{"compound": "InGaZnO4 (amorphous)", "system": "Zn atom (bonded to 4 O at 1.88 to 2.04 Å), pristine, quenched model 1", "method": "r²SCAN", "remark": "such values missed their lab check; a learned potential made the glass", "⁶⁷Zn quadrupole coupling C_Q (eQV_zz/h) [MHz]": -19.2, "quadrupolar asymmetry": 0.81}
{"compound": "In-Ga-Zn oxide (amorphous, 1:1:4 metal atomic ratio)", "system": "Zn atom (bonded to 3 O; to 4 O without the defect; 2.28 Å from the defect) at an O vacancy holding one H (charge +1; as H on metal; the missing O was bonded to 1 Ga and 2 Zn; nearest metals Zn at 1.9 Å, Ga at 1.9 Å, Zn at 2.3 Å, Zn at 3.5 Å and In at 3.6 Å)", "method": "LAK on r2SCAN geometries", "remark": "such values missed their lab check; a learned potential made the glass", "⁶⁷Zn quadrupole coupling C_Q (eQV_zz/h) [MHz]": 47.3}
{"compound": "In-Ga-Zn oxide (amorphous, 1:3:6 metal atomic ratio)", "system": "Zn atom (bonded to 5 O; 3.78 Å from the defect) at an O vacancy holding two H (charge +2; as one H on metal and a hydroxyl; the missing O was bonded to 1 In, 1 Ga and 2 Zn; nearest metals Ga at 1.9 Å, Zn at 2.0 Å, Zn at 2.2 Å, In at 3.1 Å and Ga at 3.5 Å)", "method": "r²SCAN", "remark": "such values missed their lab check; a learned potential made the glass", "⁶⁷Zn quadrupole coupling C_Q (eQV_zz/h) [MHz]": 9.1, "quadrupolar asymmetry": 0.76}